{"formula": "C₃In₃Sc₂Ta₄", "sg": "#15", "xc": "DFT (r2SCAN)", "PDOS(EF) of scandium 3d orbitals per eV per atom of Sc": 0.54, "PDOS(EF) of tantalum 5d orbitals per eV per atom of Ta": 0.67, "PDOS(EF) of indium 5s orbitals per eV per atom of In": 0.024, "PDOS(EF) of indium 5p orbitals per eV per atom of In": 0.15, "PDOS(EF) of carbon 2p orbitals per eV per atom of C": 0.052}
{"formula": "HfLi₃S₆Sc₂", "sg": "#12", "xc": "DFT (r2SCAN)", "PDOS(EF) of scandium 3d orbitals per eV per atom of Sc": 0.89, "PDOS(EF) of hafnium 5d orbitals per eV per atom of Hf": 1.03, "PDOS(EF) of sulfur 3p orbitals per eV per atom of S": 0.069}